DFT results

According to vdW-DF-cx, the neutral In vacancy (V<sub>In</sub>) in cubic Ti<sub>6</sub>InBi intermetallic [Pm-3] (32-atom host supercell) has a density of states within about 0.4 eV of the Fermi level of 1.583 states/eV per atom.